Computed values

compound & symmetry & system & functional & remark & result \\
\hline
bond scission in adsorbed CH₃CHNCH₃ yielding CH₃CNCH₃* + H* on the Ni/Si termination of NiSi(010) (Miller indices for b < a < c) & - & - & RPBE//rev-vdW-DF2 & - & activation barrier relative to the adsorbed reactant 0.69 eV; TS energy vs. gas-phase reactant -0.38 eV \\
α-cristobalite SiO₂(101) surface with 4.9 single silanol groups/nm² & - & reaction Zr-O-H* + SiH3(NiPr2) → Zr-O-SiH3* + HNiPr2 (next cycle's ligand exchange; following O-H* + ZrCl4 → O-ZrCl3* + HCl and then O-ZrCl3* + H2O → O-ZrCl2(OH)* + HCl and then O-ZrCl2(OH)* + H2O → O-ZrCl(OH)2* + HCl and then O-ZrCl(OH)2* + H2O → O-Zr(OH)3* + HCl; the grafted Zr is bonded to one O and one OH of the surface), 1.63 nm² supercell & HSE06-D3(BJ)//r2SCAN+rVV10 with a ωB97M-V cluster correction & r2SCAN+rVV10 missed its lab check on barriers; a higher saddle may lie on the way; the by-product is still bonded & reverse energy barrier from the product state before desorption 0.65 eV; effective activation barrier E_eff (maximum height of any state above any preceding state, desorption included) 0.64 eV \\
the gas-phase oxidative addition Rh(EtCp)(CO) + H2S → RhH(EtCp)(SH)(CO) & - & - & r2SCAN-D4//ωB97X-D3(BJ) & the same calculation in ωB97M-V missed its lab check on transition metals' reaction enthalpies & enthalpy of reaction at 298 K -172.1 kJ mol⁻¹ \\
amorphous In-Ga oxide (In:Ga = 3:1) & - & O atom (of a hydroxyl; neighbours Ga at 2.05 Å (which has 6 O), In at 2.15 Å (6 O); H at 0.973 Å; 0.97 Å from the defect) at interstitial H (charge +1; as a hydroxyl; nearest metals Ga at 2.2 Å, In at 2.6 Å, In at 3.0 Å, Ga at 3.1 Å and In at 3.2 Å) & r2SCAN & not checked against measurements; a learned potential made the glass; without the cell's charged background, about 0.2 eV higher per unit of positive charge; with the core hole its sign may differ & initial-state O 1s core-level shift (CLS) from the mean O binding energy in the defect-free film 0.66 eV; defect-induced initial-state shift in the O 1s binding energy of the same atom 1.18 eV \\
C on O's site near the interface of amorphous Al2O3 on amorphous InGaZn4O7 & - & 0.3 Å into the amorphous Al2O3 from interface 1 & TASK & one site in one model; a metastable level in HSE06; includes a wider rearrangement of the stack; the same calculation in HSE06 missed its lab check & Et − Ev (+4/+3), a-InGaZn₄O₇ 1.36 eV; Et − Ev (+3/+2), a-InGaZn₄O₇ 1.17 eV; Et − Ev (+2/+1), a-InGaZn₄O₇ 1.89 eV; Et − Ev (-1/-2), a-InGaZn₄O₇ 1.84 eV \\
Al(acac)(CH₃)₂* → Al(acac)(CH₃)* + CH₃* on Ni(111) & - & acac: acetylacetonate & rev-vdW-DF2 & this method puts whole depositions too far uphill; a pose with a barely broken bond is lower & reaction energy for separately adsorbed reactants and products -0.71 eV \\
a-GaZnO (Ga:Zn = 1:5) & - & Ga atom (neighbours O at 1.81, 1.82 and 1.85 Å; H at 1.64 Å; nearest metal Zn at 2.90 Å; 1.64 Å from the defect) at an O vacancy holding two H (charge 0; as two H on metals; the missing O was bonded to 1 Ga and 3 Zn; nearest metals Ga at 1.6 Å, Zn at 2.1 Å, Zn at 2.2 Å, Zn at 3.0 Å and Zn at 3.5 Å) & r2SCAN ΔSCF & not checked against measurements; a learned potential made the glass; includes a lasting rearrangement of the glass & Ga 2p BE shift vs. mean Ga BE of the defect-free film -0.05 eV \\
4H-SiC(0001) with one Si–OH bond at every outermost Si atom & - & band of the Mo-O stretch of O bonded to Mo (mixed with the bend of OH bonded to Si; one mode per cell) at the reacting site after the step O-H* + MoO2Cl2 → O-MoO2Cl* + HCl, cell area 1.0 nm² & r2SCAN+rVV10 & an idealized termination; the product may have lower forms & mean length of the bonds involved in the stretch 1.690 Å; Cartesian IFC between the bonded atoms in the bond direction 47.3 eV/Å²; fraction of the band's vibrational character from the assigned motion 42 % \\
(0001)-oriented AlN with three-quarters of a monolayer of fluorine atoms, referenced to the topmost aluminum layer & - & Hf atom (bonded to 4 N, and to 2 F of the surface) of intact adsorbed Hf(NMe2)4, areal coverage of 1.00 per square nanometer & r2SCAN ΔSCF on r2SCAN+rVV10 geometries & not checked against measurements; the slab has an unscreened polarization field; partly dissociated, with a bond stretched by over 18%; a bond of the surface opens; less sure for a transition metal in a compound & Hf 4f7/2 BE shift vs. Hf coordinated by 4 N in a free TDMAH molecule 2.02 eV; initial-state Hf 4f7/2 CLS referenced to Hf bonded to 4 N in Hf(NMe2)4 vapor 2.89 eV; final-state (screening) contribution to the Hf 4f7/2 core-level shift relative to Hf bonded to 4 N in gaseous Hf(NMe2)4 -0.87 eV \\
a-GaZnO (Ga:Zn = 2:1) & - & Ga atom (neighbours O at 1.87, 1.90, 1.92, 1.95 and 2.09 Å; nearest metal Ga at 2.94 Å; 2.3 Å from the defect) at interstitial H (charge +1; as a hydroxyl; nearest metals Ga at 2.3 Å, Zn at 2.5 Å, Zn at 2.5 Å, Ga at 2.9 Å and Ga at 3.1 Å) & LAK ΔSCF on r2SCAN geometries & not checked against measurements; a learned potential made the glass; without the cell's charged background, about 0.2 eV higher per unit of positive charge & Ga 2p BE shift vs. mean Ga BE of the defect-free film 0.21 eV \\
a-InZnO (In:Zn = 1:5) & - & O atom (bonded to 4 Zn; 3.55 Å from the defect) at an O vacancy (charge +2; the missing O was bonded to 1 In and 3 Zn; nearest metals Zn at 2.4 Å, Zn at 2.5 Å, Zn at 2.7 Å, Zn at 3.1 Å and In at 3.1 Å) & r2SCAN & such values missed their lab check; a learned potential made the glass; includes a lasting rearrangement of the glass & C_Q(¹⁷O) 1.66 MHz; ηQ 0.38 \\
wurtzite gallium(III) nitride & - & calcium dopant on a gallium site, charge 0, spin 1/2, about Cs symmetry, nucleus: Ga with 4 N at 1.93 to 1.96 Å, 1.96 Å from the atom with the most spin, mean of 2 alike & HSE06 & the isotropic part lacks core polarization & gallium-69 contact hyperfine constant -97.0 MHz; dipolar hyperfine coupling T(⁶⁹Ga) (A∥ = A_iso + 2T) 1.34 MHz \\
zinc-blende gallium(III) phosphide & F4̄3m, no. 216 & hydrogen in an interstitial position adjacent to a missing phosphorus atom, charge 0, atom: Ga with 3 P at 2.38 to 2.56 Å and 1 Ga at 2.81 Å, 2.0 Å from the defect & PBEsol ΔSCF on r2SCAN geometries & such values missed their lab check, which had only other elements; one k-point can split like atoms by about 0.3 eV & Ga 2p core-level shift (CLS) referenced to the ideal bulk crystal -0.27 eV \\
amorphous In-Ga oxide (In:Ga = 1:2) & - & O atom (bonded to 1 In and 2 Ga at 1.82 to 2.30 Å), defect-free, quenched sample 3 & HSE06 on r2SCAN geometries & such values missed their lab check; a learned potential made the glass & C_Q(¹⁷O) 2.64 MHz \\
amorphous Ga-Zn oxide (Ga:Zn = 5:1) & - & Ga atom (neighbours O at 1.88, 1.92, 2.00, 2.01 and 2.03 Å; nearest metal Ga at 2.85 Å; 4.36 Å from the defect) at an O vacancy with two H 2.3 and 2.4 Å away (charge +1; as H2; the missing O was bonded to 3 Ga; the metals nearest to the vacant site are Ga at 1.7 Å, Ga at 2.6 Å, Ga at 2.8 Å, Ga at 2.9 Å and Ga at 3.4 Å) & LAK on r2SCAN geometries & a learned potential made the glass; this form is never the stable one in HSE06 & site-projected s spin magnetisation (PAW sphere) 0.004 electrons; atomic p spin population (PAW sphere) 0.003 electrons; d spin density integrated over the atom's PAW sphere 0.001 electrons \\
a single In adatom at an A step (with a square microfacet) of Cu(111) & - & - & transition-state theory on r2SCAN+rVV10 & this method missed its lab check on barriers & hopping rate per path for step descent at 25 °C 1.4e+07 s⁻¹; hopping rate per path for step descent at 100 °C 1.3e+08 s⁻¹; hopping rate per path for step descent at 250 °C 1.6e+09 s⁻¹; hopping rate per path for step descent at 400 °C 6.5e+09 s⁻¹ \\
O vacancy near the interface of SiO2 on Si3N4 (model 2) & - & 1.3 Å deep in the a-SiO₂ layer measured from interface 1, bonded to 2 Si & HSE06 & one site in one model; includes a wider rearrangement of the stack; this method missed its lab check & effective electron correlation energy, U_eff, of the defect in charge state -1 0.48 eV \\
SiGe (F-43m) with Cd on 6.25% of the Si sites (1.5×10²¹ cm⁻³) & - & ordered alloy, periodic array of neutral dopants, at the undoped r2SCAN lattice, no spin-orbit coupling & HSE06 on r2SCAN geometries & not checked against measurements & L-valley energy relative to the conduction band minimum in the undoped host 0.426 eV \\
N dangling bond (backed by two Si) with added Cl near the interface of nitrided SiO2 on Si(001) & - & 2.0 angstroms inside the SiO₂ (amorphous) from interface 2 & r2SCAN & one site in one model; the site was built around H, so may be tight; a lower structure may be missing; not checked against measurements & dissociation energy to release a free Cl atom with the Fermi level at the VBM of Si (positive if bound) 0.97 eV; dissociation energy to release a free Cl atom with the Fermi level at midgap of Si (positive if bound) 0.59 eV; Cl detachment energy to a free atom (electron chemical potential at the Si conduction band bottom, positive if bound) 0.21 eV \\
an extra Y atom in phosphosilicate glass with one P to eight Si & - & charge +2, Fermi level at mid-gap, mean over cells' lowest sites & r2SCAN & not checked against measurements; the glass is a bond-switching model; charge or spin leaves the guest in some cells; an electronic state is unsure & solution energy relative to bulk Y -1.14 eV; insertion energy relative to an isolated Y atom -5.25 eV \\
zinc-blende ZnS(110), with one H2S for each top Zn, a third of them split into SH and H & - & band of the scissor of SH2 bonded to Zn (3 modes per cell) at the reacting site before the step S-H* + SiMe3(NMe2) → S-SiMe3* + HNMe2, 1.2 nm² cell & rev-vdW-DF2 & not checked against measurements & absolute IR intensity A per cell (E-field perpendicular to the surface) 3.1 km/mol \\
amorphous In-Ga-Zn oxide (In:Ga:Zn = 2:1:3) & - & O atom (neighbours Zn at 1.90 Å (which has 4 O), Ga at 1.92 Å (4 O), Zn at 1.96 Å (4 O), In at 2.27 Å (6 O); 2.8 Å from the defect) at an O vacancy (charge +2; the missing O was bonded to 2 In and 1 Zn; nearest metals Zn at 2.4 Å, Zn at 2.6 Å, In at 2.7 Å, In at 3.0 Å and In at 3.1 Å) & HSE06 on r2SCAN geometries & such values missed their lab check; a learned potential made the glass & C_Q(¹⁷O) -2.00 MHz; ηQ 0.75 \\
the gas-phase ion-pair formation e⁻ + Si(NMe2)3(OEt) → Si(NMe2)2(OEt)⁻ + NMe2⁺ (rearranged) + e⁻ & - & - & ωB97M-V//ωB97X-D3(BJ) & not checked against measurements & thermodynamic threshold energy at 0 K 8.88 eV \\
a-InGaO (In:Ga = 2:1) & - & O atom (neighbours In at 2.02 Å (which has 6 O), In at 2.07 Å (5 O), In at 2.14 Å (6 O)), non-defective cell, melt-quench realization 2, spectrum broadened by 1 eV, photon energies calibrated using the experimental ZnO peak & r2SCAN with a full core hole & such values missed their lab check; a learned potential made the glass & O K-edge onset energy (σ = 0.25 Mb) 531.41 eV; O K-edge absorption centroid position in the 528–548 eV window 538.47 eV; location of the 1st of 3 maxima in the O K-edge absorption cross-section 532.7 eV; hν at the 2nd of 3 O K-edge absorption maxima 537.0 eV; E_peak (O K-edge absorption, peak 3 of 3) 540.4 eV \\
SnO₂ (amorphous) & - & one triplet O2 molecule, lowest-energy site in one cell, centered 2.67 Å from the nearest atom of the pristine glass, shortest O–O contact 2.63 Å & rev-vdW-DF2 on r2SCAN+rVV10 geometries & not checked against measurements; a learned potential made the glass; the search can miss sites where the gas takes an electron or reacts & ΔE_sol (free gas → dissolved state, negative if exothermic) 0.01 eV \\
amorphous In-Ga-Zn oxide (In:Ga:Zn = 2:1:2) & - & O atom (bonded to 4 In at 2.16 to 2.26 Å), defect-free, quenched sample 5 & r2SCAN & such values missed their lab check; a learned potential made the glass; the sign means little, as η is near 1 & C_Q(¹⁷O) -2.72 MHz; ηQ 0.91 \\
Ge(111) terminated with one H per outermost Ge atom & - & etch step (*Ge)2GeI2 + HI(g) → (*Ge)GeI3 + *GeH (HI breaking the Ge-Ge back bond; once the site has reacted with 1 HI), 1.25 nm² surface cell & HSE06-D3(BJ)//r2SCAN+rVV10 & not checked against measurements & E_ads before reaction (negative = bound) -0.39 eV; reaction energy from the separated reactants to the product -0.24 eV \\
corundum (aluminium oxide) & - & manganese dopant on an aluminum site, charge 0, spin 2, about C1 symmetry, nucleus: O with 3 Al at 1.83 to 1.97 Å and 1 Mn at 2.07 Å, 2.07 Å from the atom with the most spin & HSE06 & - & a_iso(¹⁷O) -9.51 MHz; axial component of the ¹⁷O hyperfine tensor, (A∥ − A_iso)/2 -1.67 MHz; ¹⁷O quadrupole coupling constant 2.51 MHz; quadrupolar asymmetry parameter ηQ 0.46; Voronoi spin population of the atom 0.046 electrons; l = 0 projected spin population in the atom's PAW sphere 0.004 electrons \\
transition state of the gas-phase abstraction Rh(EtCp)(chd) + OH → Rh(cyclo[C(CHCH3)CHCHCHCH])(chd) + H2O & - & doublet path; chd: 1,3-cyclohexadiene & ωB97X-D3(BJ) & - & C-H distance (breaking bond) 1.15 Å; C-H Mayer bond order (breaking bond) 0.78; length of the developing oxygen–hydrogen bond 1.53 Å; forming-bond O-H Mayer BO 0.23 \\
diamond (carbon) & - & molybdenum at a substitutional site, lowest formation energy configuration for each q & DD-r2SCAN & - & charge-state transition level (+/0) referenced to the VBM 0.79 eV; linear pressure coefficient of ε(+1/0) − E_VBM 1 meV/GPa; pressure coefficient of EC − ε(+1/0) 4 meV/GPa \\
H-covered Si₀.₅Ge₀.₅(100) surface (2×1, 1 H on each dimer atom) & - & etch step (*Si)Ge(OH)3 + H2O(g) + H2O(g) → *SiH + Ge(OH)4(g) + H2O(g) (H2O breaking the last Ge-Si back bond, with a second H2O as the proton's relay; once the site has reacted with 2 H2O), initial d(Ge-O) = 1.78, 1.79, 1.80 Å and d(Ge-Si) = 2.39 Å at the reacting Ge, 2.39 Å bond broken, cell area 1.22 nm² & r2SCAN+rVV10 & not checked against measurements; one random arrangement of the alloy & simultaneous adsorption energy of both reactant molecules (below zero when bound) -1.12 eV \\
Mo3Si & Pm-3n & N trapped at a vacancy of Mo, N next to 1 Si and 3 Mo & r2SCAN+rVV10 on rescaled r2SCAN geometries & not checked against measurements & binding energy of interstitial nitrogen to the vacancy excluding ZPE (positive for attraction) 1.83 eV; trapping energy of interstitial nitrogen at the vacancy (positive if trapping is favourable, including r2SCAN zero-point energy) 1.87 eV \\